At the HSE06 + SOC level, hole carriers in monoclinic As1 Na1 S2 in P21/c, #14 shows a Seebeck coefficient at 900 K (doping 1e+18 per cm³) of 750 μV/K, a Seebeck coefficient at 900 K (doping 1e+19 per cm³) of 552 μV/K, a Seebeck coefficient at 900 K (doping 1e+20 per cm³) of 356 μV/K and a Seebeck coefficient at 900 K (doping 1e+21 per cm³) of 173 μV/K.
According to r2SCAN + SOC, conduction-band electrons in tetragonal Al2 Bi1 Sb1 in I-42d, #122 (remark: The undoped crystal's own electrons and holes change the coefficient by 10 μV/K or more up to 10¹⁸ per cm³ at 900 K, and the second set's often at heavier doping and lower temperature too. Those values hang on the gap, and on giving electrons and holes the same relaxation time. r2SCAN usually makes a gap too narrow. HSE06 gives these bands a gap of 0.86 eV) has a Seebeck coefficient at 900 K (doping 1e+18 per cm³) of -539 μV/K, a Seebeck coefficient at 900 K (doping 1e+19 per cm³) of -446 μV/K, a Seebeck coefficient at 900 K (doping 1e+20 per cm³) of -268 μV/K and a Seebeck coefficient at 900 K (doping 1e+21 per cm³) of -117 μV/K.
At the r2SCAN + SOC level, conduction-band electrons in orthorhombic As2 Ca2 Cd1 in Cmc21, #36 shows a Seebeck coefficient at 900 K (doping 1e+18 per cm³) of -610 μV/K, a Seebeck coefficient at 900 K (doping 1e+19 per cm³) of -415 μV/K, a Seebeck coefficient at 900 K (doping 1e+20 per cm³) of -239 μV/K and a Seebeck coefficient at 900 K (doping 1e+21 per cm³) of -103 μV/K.
At the HSE06 + SOC level, holes in ScPSe2S2 in P-1 shows a Seebeck coefficient at 900 K (doping 1e+18 per cm³) of 760 μV/K, a Seebeck coefficient at 900 K (doping 1e+19 per cm³) of 562 μV/K, a Seebeck coefficient at 900 K (doping 1e+20 per cm³) of 364 μV/K and a Seebeck coefficient at 900 K (doping 1e+21 per cm³) of 172 μV/K.
According to HSE06 + SOC, hole carriers in triclinic Cs2 Ge2 Hg3 S8 in P-1, #2 has a Seebeck coefficient at 900 K (doping 1e+18 per cm³) of 766 μV/K, a Seebeck coefficient at 900 K (doping 1e+19 per cm³) of 568 μV/K, a Seebeck coefficient at 900 K (doping 1e+20 per cm³) of 370 μV/K and a Seebeck coefficient at 900 K (doping 1e+21 per cm³) of 172 μV/K.
At the HSE06 + SOC level, hole carriers in trigonal O6 Sr1 Te1 Zr1 in P-31c, #163 shows a Seebeck coefficient at 900 K (doping 1e+18 per cm³) of 852 μV/K, a Seebeck coefficient at 900 K (doping 1e+19 per cm³) of 654 μV/K, a Seebeck coefficient at 900 K (doping 1e+20 per cm³) of 456 μV/K and a Seebeck coefficient at 900 K (doping 1e+21 per cm³) of 259 μV/K.
According to HSE06 + SOC, electrons in LaCuOS in P4/nmm has a Seebeck coefficient at 900 K (doping 1e+18 per cm³) of -613 μV/K, a Seebeck coefficient at 900 K (doping 1e+19 per cm³) of -415 μV/K, a Seebeck coefficient at 900 K (doping 1e+20 per cm³) of -226 μV/K and a Seebeck coefficient at 900 K (doping 1e+21 per cm³) of -115 μV/K.
At the r2SCAN + SOC level, hole carriers in triclinic CdH10C8O12 in P-1, #2 shows a Seebeck coefficient at 900 K (doping 1e+18 per cm³) of 759 μV/K, a Seebeck coefficient at 900 K (doping 1e+19 per cm³) of 560 μV/K, a Seebeck coefficient at 900 K (doping 1e+20 per cm³) of 361 μV/K and a Seebeck coefficient at 900 K (doping 1e+21 per cm³) of 157 μV/K.